Calculated properties

Y,W-codoped polar orthorhombic ZrO2 (Pca2₁) with 6.25% Y and 3.12% W on the cation sites (stress-free, one Zr29Y2WO64 SQS, monodomain, 1 = long axis, 3 = polarization direction with fluorite as the nonpolar reference) was studied in DFT (LDA) (remark: not checked against measurements), where its piezoelectric coefficient e33 equals -1.81 C/m², its piezoelectric coefficient e31 equals -1.31 C/m², its piezoelectric coefficient e32 equals -1.70 C/m², its piezoelectric coefficient e15 equals -0.17 C/m² and its piezoelectric coefficient e24 equals 0.79 C/m².

Within DFT-PBEsol, polar orthorhombic Hf0.5Zr0.5O2 (space group Pca2_1) with 3.12% of the cations replaced by La and 1.56% of the anions replaced by H (stress-free, one Zr16Hf15LaO63H SQS, monodomain, 1 = long axis, 3 = polarization direction with fluorite as the nonpolar reference) (remark: not checked against measurements) is found to have a piezoelectric coefficient e33 of -1.46 C/m², a piezoelectric coefficient e31 of -1.55 C/m², a piezoelectric coefficient e32 of -1.55 C/m², a piezoelectric coefficient e15 of -0.25 C/m² and a piezoelectric coefficient e24 of 0.69 C/m².